Relaxed structures from a DFT study of these cases:
- an O vacancy with added 2 H near the interface of amorphous HfO2 on amorphous Al2O3
- an O vacancy near the interface of amorphous HfO2 on amorphous Al2O3

They can include metastable forms and reference structures, such as a clean host or a free molecule. Learned potentials proposed many of the starting structures, and made any amorphous part.

A periodic cell (Al52Hf40O157), relaxed in r2SCAN:
249
Lattice="11 0 0 0 11 0 0 0 23.3476" pbc="T T T"
Al 3.348 7.143 0.007
O 0.781 4.5 0.147
Hf 0.087 6.539 0.246
Hf 1.22 9.474 0.323
Hf 4.722 2.29 0.446
O 2.444 0.147 0.532
O 9.691 3.076 0.499
O 3.793 5.434 0.526
O 7.146 7.243 0.639
Hf 8.189 1.839 0.795
Hf 4.534 9.98 0.961
Hf 8.093 8.93 1.056
O 1.781 7.587 1.164
O 10.082 8.22 1.15
O 4.448 7.811 1.328
O 8.614 10.98 1.467
O 7.502 4.97 1.587
O 0.996 1.921 1.665
Hf 5.386 5.812 1.849
O 6.34 9.81 1.773
O 4.425 1.141 2.014
O 5.09 3.75 1.965
O 10.21 5.633 2.019
Hf 0.074 3.75 2.139
O 0.921 9.832 2.35
O 7.075 1.762 2.636
Hf 2.346 0.699 2.741
O 3.477 9.925 2.666
O 1.663 4.402 3.012
Hf 2.914 7.997 3.073
Hf 10.684 8.317 3.151
O 8.457 9.023 3.154
Hf 8.456 5.27 3.329
O 3.933 6.288 3.345
Hf 7.393 10.874 3.333
O 9.545 3.477 3.531
O 6.615 6.465 3.494
Hf 5.269 2.618 3.678
O 1.202 7.148 3.685
O 3.437 1.84 4.107
O 9.437 6.967 4.192
O 7.085 3.996 4.344
O 1.221 0.849 4.415
O 8.922 0.552 4.51
O 4.493 4.24 4.584
Hf 2.571 5.156 4.568
Hf 7.47 7.955 4.738
O 6.351 9.761 4.709
O 3.196 8.484 4.99
O 10.78 9.153 4.978
Hf 8.362 2.514 5.057
O 6.417 1.615 5.22
Hf 10.733 0.115 5.481
O 1.839 3.533 5.54
Hf 5.747 5.574 5.553
O 7.759 6.072 5.747
O 5.72 7.583 5.835
Hf 4.619 9.314 6.024
O 4.141 0.277 6.054
Hf 2.572 1.623 6.057
O 1.364 6.099 6.061
Hf 10.502 7.211 6.123
O 10.249 2.086 6.186
O 10.065 5.133 6.162
O 8.567 8.645 6.229
O 3.836 5.675 6.627
O 1.366 0.034 6.822
O 4.232 2.801 6.823
O 8.117 3.207 6.912
Hf 0.644 4.179 7.031
Hf 5.582 1.3 7.256
O 0.883 8.224 7.363
O 9.851 10.686 7.408
O 6.275 5.013 7.452
Hf 8.393 5.127 7.511
Hf 7.881 9.907 7.573
O 5.84 10.172 7.648
O 7.652 0.905 7.656
Hf 2.555 6.999 7.674
O 1.584 2.473 7.825
O 9.521 6.948 7.877
O 3.677 8.737 7.858
Hf 9.397 1.849 8.11
Hf 4.597 4.202 8.24
O 10.087 3.851 8.443
O 1.497 5.387 8.443
Hf 0.586 9.983 8.379
O 3.819 0.879 8.588
O 5.809 2.677 8.921
O 4.073 5.966 9.279
O 8.351 9.319 9.342
O 10.947 0.883 9.381
Hf 4.248 10.076 9.439
Hf 2.159 1.707 9.624
O 8.343 5.445 9.586
O 3.21 3.553 9.665
O 2.071 10.427 9.71
Hf 9.36 7.373 9.871
O 10.944 8.713 9.914
O 8.837 2.287 10.039
O 2.237 7.343 10.017
O 5.708 8.563 9.957
O 5.837 0.102 10.346
Hf 2.222 5.248 10.328
Hf 9.645 4.129 10.521
O 0.805 3.816 10.553
Hf 4.428 7.314 10.803
Hf 5.478 2.165 10.903
O 10.443 6.1 11.02
Hf 7.171 9.723 11.025
O 3.651 1.431 11.206
O 3.572 9.103 11.234
Hf 10.158 0.931 11.322
O 8.132 7.847 11.343
Hf 1.438 8.95 11.377
O 5.198 4.003 11.494
O 1.24 1.501 11.62
O 8.277 0.266 11.759
O 10.162 2.818 12.148
O 3.277 5.965 12.07
O 10.937 10.17 12.064
O 5.868 6.708 12.16
Al 0.887 3.258 12.259
Al 2.705 1.201 12.727
O 6.459 1.892 12.698
Al 5.306 5.152 12.762
Al 10.403 6.206 12.845
O 0.902 7.507 12.784
Al 7.362 7.459 12.924
O 6.774 9.207 12.951
O 0.843 4.951 13.061
O 2.082 10.392 13.184
O 2.278 2.939 13.347
Al 8.062 1.191 13.381
Al 2.313 6.624 13.488
O 4.161 0.625 13.676
O 9.829 0.715 13.661
O 8.951 7.063 13.731
O 6.648 4.521 13.843
Al 8.43 4.388 13.915
Al 0.315 10.639 13.858
O 3.395 8.055 13.972
Al 5.611 1.425 14.191
O 8.576 2.671 14.337
Al 3.513 9.947 14.25
O 4.55 5.565 14.382
O 6.979 0.352 14.606
Al 1.622 4.082 14.685
O 6.609 7.414 14.721
Al 6.765 9.561 14.707
O 0.906 1.181 14.823
Al 10.238 2.077 14.885
Al 4.778 7.376 14.912
O 2.081 5.816 15.083
O 5.046 9.446 15.242
O 10.843 9.614 15.215
O 10.901 3.772 15.267
Al 5.581 4.41 15.254
O 5.317 2.638 15.491
Al 8.37 7.241 15.577
O 8.223 9.137 15.637
O 8.502 5.164 15.694
O 3.033 10.757 15.787
Al 2.199 1.31 16.025
O 2.461 3.155 15.985
O 10.101 7.013 16.171
O 9.737 1.175 16.328
Al 10.335 5.159 16.381
Al 9.321 10.369 16.364
Al 0.105 8.421 16.498
O 4.273 7.131 16.592
Al 2.414 6.239 16.822
O 5.917 4.872 16.924
Al 4.334 10.211 16.962
O 1.673 7.884 17.163
Al 5.624 2.255 17.266
Al 7.728 4.835 17.339
O 0.835 5.428 17.314
O 7.322 2.861 17.415
O 7.474 6.972 17.358
O 5.399 0.559 17.517
Al 8.603 1.666 17.556
Al 5.698 7.455 17.642
O 10.372 9.644 17.633
O 8.052 10.999 17.602
O 2.551 1.506 17.733
Al 2.589 3.344 17.778
O 5.556 9.171 17.831
O 9.63 4.432 17.913
O 3.254 5.102 17.959
O 3.005 10.023 18.21
O 4.492 3.083 18.435
Al 4.972 4.907 18.49
Al 6.751 10.302 18.548
Al 2.144 8.623 18.696
O 1.195 3.482 18.93
Al 0.224 5 18.986
O 9.224 2.047 19.14
O 7.669 5.135 19.125
O 5.399 6.554 19.113
Al 2.725 0.471 19.242
Al 8.027 7.013 19.227
Al 10.716 10.338 19.225
O 7.577 8.886 19.394
O 0.889 0.595 19.532
O 9.733 6.973 19.51
Al 8.846 3.833 19.576
O 0.73 8.979 19.698
O 1.136 6.232 19.946
O 3.102 7.879 19.939
O 6.719 0.408 20.075
Al 1.017 2.258 20.187
O 2.775 1.958 20.288
O 5.366 4.433 20.283
Al 3.998 3.182 20.398
O 9.475 10.752 20.385
Al 8.29 1.252 20.497
O 10.299 4.234 20.529
Al 0.035 7.546 20.46
O 3.819 10.62 20.531
O 7.85 3.011 20.829
Al 2.718 6.277 20.764
Al 5.791 6.108 20.948
O 7.301 7.037 20.98
O 2.996 4.502 21.123
Al 7.278 8.78 21.128
Al 4.024 8.862 21.133
Al 5.317 0.298 21.257
O 5.098 2.237 21.43
Al 6.418 3.489 21.632
O 5.692 9.381 21.563
O 4.372 6.949 21.706
O 0.503 2.399 21.9
Al 9.57 10.631 22.131
O 0.119 8.081 22.179
O 8.505 1.016 22.297
Al 10.409 3.868 22.33
O 6.462 5.107 22.376
O 1.977 6.333 22.418
O 8.411 9.312 22.413
O 9.481 5.541 22.721
O 3.148 8.952 22.771
Al 2.535 4.55 22.898
O 0.107 10.947 22.89
O 5.198 0.4 23.042
O 2.85 2.786 23.238
Al 1.371 1.538 23.274
O 6.65 2.741 23.301
Al 7.815 5.73 23.327
